compound  space group  functional  remark  energy of formation [eV/atom]
trigonal Pt<sub>3</sub>Co<sub>4</sub>Ge<sub>4</sub>  P3m1  PBEsol  -  -0.23
tetragonal ScTaAu<sub>8</sub>  P4/m  LDA  doubtful: it includes the strain energy of another functional's geometry  -0.33
cubic PuCd<sub>3</sub>  Pm-3m  PET-OMat-S (machine-learned potential)  not the ground state  -0.03
orthorhombic Fe<sub>2</sub>Co<sub>3</sub>MnNi<sub>2</sub>  Cmmm  LDA  not the ground state; doubtful  -0.02
CoAg2Cu  P4/mmm  LDA  doubtful: it includes the strain energy of another functional's geometry  0.34
triclinic NaIBr<sub>6</sub>  P-1  WC  doubtful: it includes the strain energy of another functional's geometry  -0.61
MgTaRuIr  F-43m  LDA  -  -0.51
monoclinic C<sub>10</sub>H<sub>8</sub>BrN<sub>3</sub>O<sub>2</sub>  P2<sub>1</sub>/m  rVV10  -  -0.10
hexagonal GdAuGe  P6<sub>3</sub>/mmc  PBEsol  -  -0.86
trigonal Co<sub>2</sub>Ga<sub>2</sub>Ge  P-3m1  PET-OMat-S (machine-learned potential)  -  -0.26
orthorhombic C<sub>2</sub>N<sub>2</sub>Se  Cmce  PBEsol  doubtful: it includes the strain energy of another functional's geometry  0.73
orthorhombic RuPd<sub>3</sub>Ir<sub>2</sub>Si<sub>3</sub>  Amm2  PET-OMat-S (machine-learned potential)  -  -0.52
Mn2IrCo2PdGa2  Fmm2  r2SCAN  -  -0.40
monoclinic InAg<sub>2</sub>Sb  P2<sub>1</sub>/m  LDA  doubtful: it includes the strain energy of another functional's geometry  0.06
orthorhombic Pb<sub>2</sub>Hg<sub>6</sub>Se<sub>4</sub>Te<sub>3</sub>S  Fmm2  PBEsol  -  -0.17
monoclinic In<sub>2</sub>Se<sub>5</sub>  Cc  r2SCAN  doubtful: it includes the strain energy of another functional's geometry  -0.47